We ran r2SCAN+rVV10 on the reaction Nb-O + HF → Nb-F + H-O of one molecule with one Nb-O bond in amorphous Nb2O5 (at one 1.83 Å bond picked as typical, with the attacked Nb bonded to 5 O, and the leaving O to 2 Nb at an angle of 136° to the bond, with the molecule beside it, before it reacts) (remark: a learned potential made the glass) and found that its Bader charge on the attacked Nb atom is 2.83 e, its q$_{Bader}$(leaving O) is -1.10 e, its partial charge (Bader) on the molecule's F is -0.80 e and its partial charge (Bader) on the transferred H is 0.75 e.